Relaxed structures from a DFT study of Al on C's site next to N on C's site in C (Fd-3m)

They can include metastable forms, forms that only their symmetry keeps from distorting, and reference structures, such as a clean host or a free molecule. Many lattices were held, and may come from another functional. Learned potentials proposed many of the starting structures, and made any amorphous part.

A supercell with the defect (1 Al, 214 C and 1 N atoms, charge -1, net moment 1 μB), relaxed in HSE06:
216
Lattice="0 0 10.6793 0 -10.6793 0 10.6793 0 0" pbc="T T T"
C 0.45 -10.238 0.448
C 4 -10.239 0.448
C 7.566 -10.241 0.449
C 5.782 -8.456 0.443
C 9.351 -8.456 0.449
C 4.001 -6.674 0.44
C 7.567 -6.671 0.443
C 2.226 -4.894 0.442
C 5.784 -4.891 0.44
C 9.349 -4.89 0.448
C 0.447 -3.115 0.446
C 4.004 -3.116 0.442
C 2.225 -1.337 0.446
C 9.348 -1.339 0.448
C 2.222 -8.456 0.451
C 0.455 -6.674 0.452
C 7.566 -3.112 0.451
C 5.784 -1.345 0.452
C 3.109 -9.346 1.333
C 6.673 -9.347 1.329
C 10.239 -9.347 1.334
C 1.337 -7.564 1.335
C 4.888 -7.563 1.326
C 8.457 -7.562 1.329
C 3.112 -5.783 1.33
C 6.673 -5.778 1.325
C 10.239 -5.781 1.333
C 1.336 -4.004 1.334
C 4.893 -4.002 1.33
C 8.456 -3.999 1.333
C 3.114 -2.226 1.334
C 6.674 -2.227 1.335
C 10.236 -2.226 1.338
C 1.336 -0.447 1.338
C 4.891 -0.449 1.333
C 8.457 -0.45 1.334
C 2.223 -10.235 2.227
C 5.779 -10.237 2.214
C 9.348 -10.238 2.217
C 0.451 -8.454 2.218
C 3.992 -8.454 2.211
C 7.563 -8.453 2.209
C 2.217 -6.674 2.217
C 5.777 -6.667 2.206
C 9.347 -6.669 2.214
C 0.444 -4.892 2.225
C 4.001 -4.89 2.217
C 7.564 -4.882 2.211
C 2.224 -3.114 2.224
C 5.784 -3.107 2.217
C 9.345 -3.113 2.227
C 0.445 -1.335 2.228
C 4.003 -1.334 2.225
C 7.564 -1.341 2.218
C 1.332 -9.345 3.116
C 4.878 -9.341 3.091
C 8.459 -9.349 3.091
C 3.097 -7.561 3.098
C 6.664 -7.554 3.083
C 10.247 -7.564 3.095
C 1.332 -5.782 3.112
C 4.887 -5.777 3.099
C 8.452 -5.768 3.091
C 3.112 -4.002 3.112
C 6.671 -3.987 3.098
C 10.234 -4.003 3.115
C 1.334 -2.224 3.115
C 4.892 -2.222 3.111
C 8.455 -2.222 3.116
C 6.675 -0.457 3.095
C 3.113 -0.444 3.115
C 10.233 -0.444 3.117
C 7.562 -10.255 3.963
C 0.44 -10.233 4.009
C 4.003 -10.23 4
C 2.219 -8.454 4.002
C 9.366 -8.451 3.963
C 5.756 -8.448 3.955
C 0.444 -6.675 4
C 3.975 -6.674 3.974
C 7.558 -6.646 3.955
C 2.219 -4.891 4.001
C 5.785 -4.864 3.974
C 9.34 -4.893 4.001
C 0.443 -3.113 4.005
C 4.001 -3.109 4
C 7.564 -3.109 4.002
C 2.223 -1.333 4.005
C 5.786 -1.334 3.999
C 9.344 -1.33 4.009
C 6.678 -9.342 4.789
C 8.452 -7.568 4.789
C 3.112 -9.344 4.894
C 10.227 -9.34 4.9
C 1.331 -7.565 4.894
C 4.859 -7.543 4.853
C 3.103 -5.779 4.887
C 10.226 -5.793 4.891
C 6.653 -5.749 4.853
C 1.331 -4.004 4.892
C 4.889 -3.993 4.887
C 8.454 -4.002 4.894
C 3.114 -2.221 4.892
C 6.675 -2.221 4.894
C 10.235 -2.223 4.896
C 1.333 -0.446 4.896
C 4.903 -0.437 4.89
C 8.45 -0.438 4.9
N 7.583 -8.472 5.443
C 5.668 -6.557 5.658
C 2.222 -10.237 5.785
C 5.801 -10.22 5.782
C 9.355 -10.245 5.814
C 0.441 -8.456 5.786
C 4 -8.453 5.782
C 2.221 -6.674 5.781
C 9.33 -6.691 5.782
C 0.443 -4.896 5.783
C 3.98 -4.869 5.784
C 7.563 -4.89 5.782
C 2.22 -3.11 5.784
C 5.784 -3.111 5.781
C 9.347 -3.112 5.785
C 0.453 -1.343 5.788
C 4.007 -1.332 5.783
C 7.566 -1.331 5.786
C 4.868 -5.757 6.647
C 4.866 -9.378 6.692
C 1.335 -9.347 6.676
C 3.113 -7.566 6.671
Al 6.728 -7.617 6.65
C 10.228 -7.576 6.678
C 1.333 -5.787 6.673
C 8.488 -5.756 6.692
C 3.103 -3.993 6.669
C 6.676 -4.003 6.671
C 10.249 -3.992 6.676
C 1.337 -2.227 6.675
C 4.897 -2.223 6.673
C 8.457 -2.225 6.676
C 3.102 -0.46 6.676
C 10.252 -0.462 6.677
C 6.687 -0.438 6.677
C 8.587 -9.477 6.843
C 3.981 -10.264 7.56
C 7.579 -10.26 7.605
C 0.454 -10.239 7.572
C 2.224 -8.457 7.564
C 9.37 -8.468 7.605
C 0.444 -6.678 7.565
C 4.005 -6.679 7.558
C 2.224 -4.894 7.562
C 5.789 -4.895 7.558
C 9.374 -4.871 7.559
C 0.454 -3.112 7.564
C 4.005 -3.114 7.562
C 7.567 -3.114 7.564
C 2.222 -1.344 7.564
C 5.788 -1.334 7.565
C 9.35 -1.344 7.572
C 5.671 -8.598 7.69
C 7.708 -6.561 7.691
C 3.117 -5.788 8.45
C 4.898 -4.007 8.45
C 3.108 -9.351 8.457
C 6.657 -9.39 8.503
C 10.261 -9.346 8.485
C 1.338 -7.567 8.456
C 4.873 -7.589 8.479
C 8.5 -7.547 8.503
C 6.7 -5.763 8.479
C 10.247 -5.782 8.46
C 1.339 -4.005 8.455
C 8.461 -3.998 8.457
C 3.116 -2.229 8.455
C 6.678 -2.228 8.456
C 10.24 -2.229 8.458
C 1.339 -0.45 8.458
C 4.892 -0.457 8.46
C 8.456 -0.472 8.485
C 2.226 -10.239 9.348
C 2.226 -6.675 9.344
C 5.79 -6.68 9.344
C 0.452 -4.894 9.346
C 4.008 -4.897 9.339
C 2.228 -3.117 9.344
C 5.786 -3.115 9.344
C 9.35 -3.116 9.348
C 0.448 -1.338 9.347
C 4.004 -1.342 9.346
C 5.787 -10.268 9.379
C 9.352 -10.242 9.359
C 0.464 -8.458 9.363
C 3.983 -8.455 9.366
C 7.568 -8.458 9.358
C 9.378 -6.677 9.379
C 7.565 -4.873 9.366
C 7.568 -1.354 9.363
C 4.889 -9.353 10.244
C 1.343 -9.348 10.243
C 8.458 -9.348 10.243
C 3.103 -7.568 10.243
C 6.676 -7.566 10.236
C 1.339 -5.784 10.234
C 4.896 -5.786 10.229
C 8.463 -5.779 10.244
C 3.117 -4.007 10.232
C 6.679 -3.993 10.243
C 10.238 -4.005 10.235
C 1.337 -2.227 10.235
C 4.894 -2.229 10.234
C 8.458 -2.233 10.243
C 3.115 -0.449 10.235
C 10.239 -0.45 10.242
C 10.256 -7.563 10.254
C 6.673 -0.467 10.254
